{"formula": "tetragonal MgIn₂SnN₄", "sg": "I4̄2m", "xc": "r2SCAN meta-GGA", "net spin moment [μ_B/atom]": 0.00}
{"formula": "LaMnSi2", "sg": "Cmcm", "xc": "DFT (PBEsol)", "bulk modulus K [GPa]": 116}
{"formula": "monoclinic ordered Ba₀.₂Sr₀.₈O", "sg": "C2/m", "xc": "HSE06 hybrid DFT", "calculated direct gap E_g^dir [eV]": 4.43}
{"formula": "Hf2MoIn", "sg": "P4/mmm", "xc": "r2SCAN meta-GGA", "cell volume per atom [Å³ per atom]": 20.0}
{"formula": "rhombohedral RbSrCl₃(0001) surface", "sg": "R3̄", "xc": "r2SCAN+rVV10", "VBM depth below vacuum [eV]": 6.78}
{"formula": "hexagonal YMoB₄", "sg": "P6/mmm", "case": "spin-paired calculation", "xc": "r2SCAN meta-GGA", "crystal density [g/cm^3]": 6.27, "atomisation energy per atom [eV per atom]": 6.30, "electronic density of states at the Fermi level N(E_F) [per eV per atom]": 0.264}
{"formula": "tetragonal Tl₂MnSiTe₄", "sg": "I4̄2m", "xc": "r2SCAN+rVV10", "net spin moment [μ_B/atom]": 0.00}
{"formula": "monoclinic K₂Sr₃Br₈", "sg": "C2/m", "xc": "G₀W₀@r2SCAN", "lowest direct QP gap from one-shot GW starting from r2SCAN [eV]": 7.52, "G₀W₀/r²SCAN gap difference E_g(direct) − E_g(fundamental) [eV]": 0.03}